Calculated properties

| Compound | Symmetry | Case | Functional | Remark | Surface energy [J/m2] |
|---|---|---|---|---|---|
| SrPt2GaAl | I-4m2 | (100) surface, 4.2 Å film | TM | doubtful: it includes the strain energy of another functional's geometry | 1.3 |
| Zr2Ni2Sn | P42/mnm | (100) surface, 14.0 Å film | r2SCAN meta-GGA | - | 2.0 |
| Au2AgZn4 | R-3m | (0001) face, 6.9 Å thick film | HSE06 hybrid DFT | doubtful: it includes the strain energy of another functional's geometry | 0.9 |
| ordered W0.5Mo0.5Pd2 | P4/mmm | (101) face, 10.6 Å thick film | r2SCAN meta-GGA | - | 2.2 |
| BaCa2Mg2In2 | R-3m | (11-20) surface, 7.6 Å film | AM05 | doubtful: it includes the strain energy of another functional's geometry | 0.7 |
| Zr2FeSi2 | P4/mbm | (100) face, 12.3 Å thick film | PET-OMat-S (machine-learned potential) | - | 2.1 |
| TaH2 | Fm-3m | (111) face, 15.6 Å thick film | DFT (PBEsol) | - | 1.3 |
| NbCuTe2 | P21/m | (010) face, 3.8 Å thick film | SevenNet-0 (machine-learned potential) | - | 0.3 |
| Y3CuGa2Al3 | P-62m | (10-10) face, 17.9 Å thick film | HSE06 hybrid DFT | doubtful: it includes the strain energy of another functional's geometry | 1.3 |
| Ti6CBi2 | I4/mmm | (101) face, 4.8 Å thick film | SOGGA | doubtful: it includes the strain energy of another functional's geometry | 1.4 |
| CsScS2 | R3m | (11-20) face, 5.7 Å thick film | HSE06 hybrid DFT | - | 0.5 |
| FePt2Au | R-3m | (11-20) surface, 8.3 Å film | PET-OMat-S (machine-learned potential) | - | 1.7 |
| Cu2CdGeS3Te | Cm | (010) face, 7.9 Å thick film | PET-OMAD-S+D3(BJ) (machine-learned potential) | - | 0.8 |
| V4InAlC2 | P-6m2 | (11-20) face, 5.9 Å thick film | PET-OMAD-S (machine-learned potential) | - | 2.7 |
| BiGaO3 | Pmc21 | (010) face, 11.8 Å thick film | MACE-MPA-0+D3(BJ) (machine-learned potential) | - | 1.0 |
| MgPb2SSe2 | Imm2 | (100) surface, 8.1 Å film | DFT (PBEsol) | - | 0.5 |
| IrSn4 | P4/nbm | (100) face, 12.7 Å thick film | DFT-LDA | doubtful: it includes the strain energy of another functional's geometry | 1.2 |
| La3Pd2CuIn3 | P-62m | (10-10) face, 19.7 Å thick film | SG4 | doubtful: it includes the strain energy of another functional's geometry | 1.2 |
| Ag2Cu5 | R-3m | (11-20) face, 4.0 Å thick film | MACE-MPA-0 (machine-learned potential) | - | 1.1 |
| RuPt5Pd4 | P4/mmm | (110) surface, 7.7 Å film | HSE06 hybrid DFT | doubtful: it includes the strain energy of another functional's geometry | 1.9 |
| CrAl3 | P63/mmc | (0001) face, 9.1 Å thick film | TM | - | 1.4 |
| ordered InP0.5Sb0.5 | C2 | (100) face, 4.4 Å thick film | DFT-LDA | doubtful: it includes the strain energy of another functional's geometry | 0.5 |
| HfGeO4 | P4/nbm | (100) face, 5.1 Å thick film | HSE06 hybrid DFT | - | 0.8 |
| TlMnCl3 | Pnma | (010) face, 3.8 Å thick film | DFT (PBEsol) | - | 0.1 |
| ordered In0.6Ga0.4Sb | I-4m2 | (100) face, 6.7 Å thick film | optPBE-vdW | doubtful: it includes the strain energy of another functional's geometry | 0.5 |
| rock-salt KBr | Fm-3m | (001) face, 9.8 Å thick film | PBEsol+D3(BJ) | - | 0.3 |
| V2AuS4 | Imm2 | (110) face, 6.1 Å thick film | rMS-RPBEl | doubtful: it includes the strain energy of another functional's geometry | 0.8 |
| ordered Zr0.75Ti0.25N | I4/mmm | (100) face, 4.5 Å thick film | MACE-MPA-0 (machine-learned potential) | - | 1.4 |
| CdC4N2H4Cl2 | C2/m | (100) surface, 17.3 Å film | HSE06 hybrid DFT | - | 0.0 |
| IrNiCuAl | F-43m | (110) face, 6.2 Å thick film | DFT (PBEsol) | doubtful: the cell's symmetry or starting geometry may have kept it from a lower structure | 2.2 |
| Ag2V2TiS6 | C2/m | (110) face, 9.5 Å thick film | DFT (PBEsol) | doubtful: the cell, or its vacuum, may be too small for this result | 0.5 |
| V3AsN | Cmcm | (110) face, 11.7 Å thick film | vdW-DF3-opt1 | doubtful: it includes the strain energy of another functional's geometry | 2.1 |